First-principles data

transition-state theory with Eckart tunneling on r2SCAN-D4//ωB97X-D3(BJ) predicts that the gas-phase ligand-exchange reaction Ti(CH3)Cl3 + Zn(C2H5)2 → Ti(C2H5)(CH3)Cl2 + Zn(C2H5)Cl (remark: not checked against measurements; part of the path wasn't followed, so the barrier may be higher; overstated, as the saddle lies below the reactants) has a common logarithm of the high-pressure limiting rate coefficient in cm³ molecule⁻¹ s⁻¹ at 100 °C of -16.8, a common logarithm of the high-pressure limiting rate coefficient in cm³ molecule⁻¹ s⁻¹ at 200 °C of -16.6, a common logarithm of the high-pressure limiting rate coefficient in cm³ molecule⁻¹ s⁻¹ at 300 °C of -16.5 and a common logarithm of the high-pressure limiting rate coefficient in cm³ molecule⁻¹ s⁻¹ at 400 °C of -16.4.
transition-state theory with Eckart tunneling on PBE0-D3(BJ)//ωB97X-D3(BJ) predicts that the gas-phase ligand exchange TaH3Cp2 + SiH2Cl2 → TaH2Cp2Cl + SiH3Cl (remark: not checked against measurements; part of the path wasn't followed, so the barrier may be higher) has a common logarithm of the high-pressure limiting rate coefficient in cm³ molecule⁻¹ s⁻¹ at 100 °C of -25.9, a common logarithm of the high-pressure limiting rate coefficient in cm³ molecule⁻¹ s⁻¹ at 200 °C of -23.6, a common logarithm of the high-pressure limiting rate coefficient in cm³ molecule⁻¹ s⁻¹ at 300 °C of -22.0 and a common logarithm of the high-pressure limiting rate coefficient in cm³ molecule⁻¹ s⁻¹ at 400 °C of -20.9.
transition-state theory with Eckart tunneling on PBE0-D3(BJ)//ωB97X-D3(BJ) gives the gas-phase ligand exchange SiHCl3 + SiF4 → SiCl3F + SiHF3 (remark: not checked against measurements) a common logarithm of the high-pressure limiting rate coefficient in cm³ molecule⁻¹ s⁻¹ at 100 °C of -40.0, a common logarithm of the high-pressure limiting rate coefficient in cm³ molecule⁻¹ s⁻¹ at 200 °C of -34.5, a common logarithm of the high-pressure limiting rate coefficient in cm³ molecule⁻¹ s⁻¹ at 300 °C of -31.0 and a common logarithm of the high-pressure limiting rate coefficient in cm³ molecule⁻¹ s⁻¹ at 400 °C of -28.4.
transition-state theory with Eckart tunneling on ωB97M-V//ωB97X-D3(BJ) gives the gas-phase ligand-exchange reaction Al(CH3)2Cl + SiF4 → Al(CH3)ClF + SiF3CH3 (remark: not checked against measurements) a common logarithm of the high-pressure limiting rate coefficient in cm³ molecule⁻¹ s⁻¹ at 100 °C of -20.8, a common logarithm of the high-pressure limiting rate coefficient in cm³ molecule⁻¹ s⁻¹ at 200 °C of -19.5, a common logarithm of the high-pressure limiting rate coefficient in cm³ molecule⁻¹ s⁻¹ at 300 °C of -18.7 and a common logarithm of the high-pressure limiting rate coefficient in cm³ molecule⁻¹ s⁻¹ at 400 °C of -18.1.
transition-state theory with Eckart tunneling on r2SCAN-D4//ωB97X-D3(BJ) predicts that the gas-phase reaction Ru(cyclo[CHCHCHCHN])(EtCp) + Si(NH2)4 → Ru(cyclo[CHCHCHCHN])(NH2) + Si(NH2)3(cyclo[C(CH2CH3)CHCHCHCH]) (second reactant: a molecular model of an amino group; surface modeled: silicon nitride) (remark: not checked against measurements) has a common logarithm of the high-pressure limiting rate coefficient in cm³ molecule⁻¹ s⁻¹ at 100 °C of -56.1, a common logarithm of the high-pressure limiting rate coefficient in cm³ molecule⁻¹ s⁻¹ at 200 °C of -45.8, a common logarithm of the high-pressure limiting rate coefficient in cm³ molecule⁻¹ s⁻¹ at 300 °C of -39.4 and a common logarithm of the high-pressure limiting rate coefficient in cm³ molecule⁻¹ s⁻¹ at 400 °C of -35.8.
transition-state theory with Eckart tunneling on r2SCAN-D4//ωB97X-D3(BJ) gives the gas-phase formation of Rh(CH2CHCH2)2(CH3S) and CH3CHCH2 from Rh(CH2CHCH2)3 and CH3SH by protonolysis (remark: the same calculation in ωB97M-V missed its lab check on rates) a common logarithm of the high-pressure limiting rate coefficient in cm³ molecule⁻¹ s⁻¹ at 100 °C of -15.5, a common logarithm of the high-pressure limiting rate coefficient in cm³ molecule⁻¹ s⁻¹ at 200 °C of -15.4, a common logarithm of the high-pressure limiting rate coefficient in cm³ molecule⁻¹ s⁻¹ at 300 °C of -15.4 and a common logarithm of the high-pressure limiting rate coefficient in cm³ molecule⁻¹ s⁻¹ at 400 °C of -15.3.
transition-state theory with Eckart tunneling on r2SCAN-D4//ωB97X-D3(BJ) gives the gas-phase protolysis V(N(CH3)2)4 + N2H4 → V(N(CH3)2)3(NH2NH) + HN(CH3)2 (remark: the same calculation in ωB97M-V missed its lab check on rates; part of the path wasn't followed, so the barrier may be higher) a common logarithm of the high-pressure limiting rate coefficient in cm³ molecule⁻¹ s⁻¹ at 100 °C of -22.2, a common logarithm of the high-pressure limiting rate coefficient in cm³ molecule⁻¹ s⁻¹ at 200 °C of -20.6, a common logarithm of the high-pressure limiting rate coefficient in cm³ molecule⁻¹ s⁻¹ at 300 °C of -19.5 and a common logarithm of the high-pressure limiting rate coefficient in cm³ molecule⁻¹ s⁻¹ at 400 °C of -18.7.
transition-state theory with Eckart tunneling on r2SCAN-D4//ωB97X-D3(BJ) gives the gas-phase abstraction Si(CH3)3(N(CH3)2) + O → Si(CH2)(CH3)2(N(CH3)2) + OH a common logarithm of the high-pressure limiting rate coefficient in cm³ molecule⁻¹ s⁻¹ at 100 °C of -9.3, a common logarithm of the high-pressure limiting rate coefficient in cm³ molecule⁻¹ s⁻¹ at 200 °C of -9.4, a common logarithm of the high-pressure limiting rate coefficient in cm³ molecule⁻¹ s⁻¹ at 300 °C of -9.7 and a common logarithm of the high-pressure limiting rate coefficient in cm³ molecule⁻¹ s⁻¹ at 400 °C of -9.9.